Computed values

compound; case; functional; mean net Bader charge of Mg [e]; mean net Bader charge of Zr [e]; mean net Bader charge of O [e]
vacancy-compensated Mg-doped Pca2₁ ZrO2, Mg on 3.12% of cation sites and vacancies on 1.56% of O sites; (001) film, 0% biaxial strain, one Zr31MgO63 SQS; r2SCAN+rVV10; 1.77; 2.69; -1.35